Simulation summary

PBEsol on rescaled r2SCAN geometries run on RuSi in Pm-3m, bromine trapped by the silicon vacancy (remark: not checked against measurements; the small cell strains the interstitial, raising its energy) finished: log10 of the vacancies per host atom needed to trap half of the Br (100 °C) = -87.0, log10 of the vacancies per host atom needed to trap half of the Br (400 °C) = -47.8, log10 of the vacancies per host atom needed to trap half of the Br (800 °C) = -29.6
RPBE on rescaled r2SCAN geometries run on TiAl3 in I4/mmm, bromine trapped by the aluminum vacancy, lowest in energy of the symmetry-distinct Al sites (remark: not checked against measurements) finished: log10 of the vacancies per host atom needed to trap half of the Br (100 °C) = -64.5, log10 of the vacancies per host atom needed to trap half of the Br (400 °C) = -35.5, log10 of the vacancies per host atom needed to trap half of the Br (800 °C) = -22.1